Calculated properties

Formula & Symmetry & Case & Theory & Remark & Result \\
\hline
elementary step O3* ⟶ O2* + O* on a Ru(10-15) surface precovered with trimethylenemethane, C(CH2)3, at 2.2 nm⁻² & - & 1.35 nm² cell, tmm: trimethylenemethane & r2SCAN+rVV10//rev-vdW-DF2 & the same calculation in rev-vdW-DF2 missed its lab check on clean surfaces' barriers; the layer rearranges into a lower form than its reference; an adsorbed state may be short-lived; it may split as it lands; the layer has a lower arrangement that the search missed; the layer rearranges into a higher form than its reference, and a lower one may exist; the search may have missed a lower arrangement of the layer; the barrier may be far too high, as the top wasn't joined to the reactant; no saddle, as the path falls straight to the products; further bonds break past the saddle & energy of the proposed path's top above the separately adsorbed products 4.14 eV \\
amorphous Ga2O3 & - & O atom (bonded to 3 Ga; 3.92 Å from the defect) at interstitial H (charge -1; as a hydroxyl; nearest metals Ga at 2.3 Å, Ga at 2.5 Å, Ga at 2.7 Å, Ga at 2.8 Å and Ga at 3.0 Å) & HSE06 on r2SCAN geometries & such values missed their lab check; a learned potential made the glass; metals trap two of the electrons; includes a lasting rearrangement of the glass & quadrupole coupling C_Q of ¹⁷O 4.28 MHz \\
wurtzite ZnO(10-10) fluorinated to 11.9 F/nm² & - & C atom (bonded to H and 2 C) of intact adsorbed acetylacetone (enol), coverage 0.75 per nm² & PBEsol ΔSCF on r2SCAN+rVV10 geometries & its lab check passed, but had no case like this; the surface is metastable, as it has a lower form; at best metastable, as a reacted form is lower; a bond of the surface opens & core-level C 1s binding energy (from the vacuum level of the adsorbate-free surface, calibrated to one measured line) 291.16 eV \\
polar orthorhombic HfO2 (space group Pca2_1) with 6.25% of the cations replaced by Y and 6.25% by Nb & - & (001) film at 0% biaxial strain, one quasi-random Hf28Y2Nb2O64 cell, uniform polarization reversal with oxygen crossing the cation planes, through Pbcm & PBEsol & the same calculation in r2SCAN+rVV10 missed its lab check; real films switch at far lower fields & intrinsic coercive field from the path's steepest slope (forward) 17.9 MV/cm; intrinsic coercive field from the path's steepest slope (backward) 17.8 MV/cm \\
monoclinic HfO2 & P21/c & hafnium-site silver & HSE06 & less sure for a partly filled d or f shell; the host's gap may be too narrow & transition level above valence band (+1/-1) 1.29 eV; transition level below conduction band (+1/-1) 4.43 eV \\
ZrAl3 & I4/mmm & self-supporting film (orientation (110), thickness 1.27 nm), D023 structure, 9 atomic layers, both faces Al-terminated, 300 K, current along [1-1-1] & PBEsol on rescaled r2SCAN geometries & not checked against measurements & ballistic conductance per width 4.91 G₀/nm; ballistic conductance per cross-sectional area 0.300 ×10¹⁵ S/m²; ratio to the bulk's ballistic conductance per area 0.951; ratio to the bulk's conductivity (at the same constant relaxation time) 0.838 \\
clean Si(001)-2×1 & - & band of the Ge-H stretch of GeH bonded to Ge and two Si (one mode per cell) at the reacting site after the step Ge2H6(g) → Ge2H5* + H* (at the two atoms of one dimer (bare Ge and bare Ge)), 2.4 nm² cell & r2SCAN+rVV10 & the product may have lower forms & harmonic wavenumber 2064 cm-1; anharmonic wavenumber (Morse estimate) 1983 cm-1; harmonic wavenumber with D in place of H 1469 cm-1 \\
amorphous SiO2 with 4.1 OH per nm² & - & band of the Hf-O stretch of OH bonded to Hf (mixed with the motion of the slab's own bonds; the higher in wavenumber of 2 such; one mode per cell) at the reacting site before the step O-H* + O-Hf(OH)3* → (O)2Hf(OH)2* + H2O (earlier: HfCl4 binds at O-H and loses Cl as HCl, then H2O replaces the grafted group's Cl with OH, releasing HCl (three times)), 1.5 nm² cell & r2SCAN+rVV10 & one small patch, and a learned potential made the glass & mean length of the stretching bonds 1.918 Å; Cartesian force constant between the bond's two atoms (along the bond) 25.4 eV/Å² \\
bare InN(11-20) & - & reaction GaCl3(g) → GaCl2* + Cl* (dissociative adsorption; GaCl2 goes to the In atom and Cl to the N atom) at two bonded surface atoms (bare In and bare N), 1.40 nm² cell & r2SCAN+rVV10 & not checked against measurements; other bonds change too & reaction energy (from the separated reactants to the product) -1.92 eV \\
aqueous-phase attack of the OH⁻ ion that cleaves the Si–N bond of SiF3-N(SiH3)2 (a cluster representing silicon nitride) & - & no further explicit waters, etchant at 1 mol/L, associative path & ωB97M-V/C-PCM//B3LYP-D4 & this method missed its lab check; with so few waters the barrier may be far off; ωB97M-V's Si-N barriers are far below those from measured etch rates & Gibbs energy barrier at 25 °C (largest rise from the reactants or any minimum reached first) 96.1 kJ/mol; log10 of the Eyring rate per bond in s⁻¹ (25 °C, 1 mol/L of etchant) -4.0 \\
amorphous ternary oxide containing indium and zinc in a mole ratio of 1 to 1 & - & In atom (with a share of the trapped electrons; neighbours O at 2.14, 2.14, 2.22 and 2.52 Å; nearest metal Zn at 2.61 Å; 2.33 Å from the defect) at an O vacancy holding one H (charge -1; as H on metal; the missing O was bonded to 3 In; nearest metals In at 2.1 Å, In at 2.2 Å, In at 2.3 Å, Zn at 3.1 Å and Zn at 3.2 Å) & HSE06 ΔSCF on r2SCAN geometries & not checked against measurements; a learned potential made the glass; it may ionize in a larger cell; metals trap two of the electrons, and in HSE06 such forms are almost never as stable as charge +1; without the cell's charged background, about 0.2 eV higher per unit of positive charge & core-level In 3d binding-energy shift (relative to its element's mean in the defect-free film) -0.57 eV \\
MoCl5* + H* → MoCl4* + HCl* on Mo/Si-terminated tetragonal MoSi2(110) & - & - & harmonic transition-state theory on RPBE//rev-vdW-DF2 & the saddle is only one stage's, and another may be higher; DFT didn't follow the whole path & log10 of the forward rate constant in s⁻¹ (200 °C, per site at unit coverages) -5.7; log10 of the forward rate constant in s⁻¹ (300 °C, per site at unit coverages) -2.4; log10 of the forward rate constant in s⁻¹ (400 °C, per site at unit coverages) -0.1; log10 of the backward rate constant in s⁻¹ (300 °C, per site at unit coverages) 2.2 \\
amorphous phase of In-Ga-Zn-O with 1:3:2 cation stoichiometry & - & O atom (bonded to 2 In and 2 Zn; 2.36 Å from the defect) at interstitial H (charge -1; as a hydroxyl; nearest metals Zn at 2.3 Å, Zn at 2.4 Å, Ga at 2.6 Å, In at 2.6 Å and In at 3.0 Å) & r2SCAN & such values missed their lab check; a learned potential made the glass; metals trap two of the electrons, and in HSE06 such forms are almost never as stable as charge +1 & quadrupole coupling C_Q of ¹⁷O -1.75 MHz; field-gradient asymmetry η 0.36 \\
intermediate of the gas-phase protolysis Ru(CH2CHCH2)2(cod) + HI → Ru(CH2CHCH2)(cod)I + CH3CHCH2 & - & singlet, whose only reacting bonds are the old Ru-C and the new H-C; cod: 1,5-cyclooctadiene & ωB97X-D3(BJ) & - & H-C distance (bond that the reaction forms) 1.18 Å; H-C Mayer bond order (bond that the reaction forms) 0.69 \\
additional potassium atom in the amorphous Ta50N32O18 matrix & - & relaxed from the largest voids, mean over sites & PBEsol on r2SCAN geometries & not checked against measurements; a learned potential made the glass; the glass settled further at some sites & solution energy (against bulk K) -0.23 eV \\
AlTi & P4/mmm & free-standing wire, 1.71 nm across and running along [110],, indices of the four-atom cell, 40 atoms per repeat, as Al20Ti20 & RPBE on rescaled r2SCAN geometries & this method missed its lab check on elements' work functions & work function 4.08 eV \\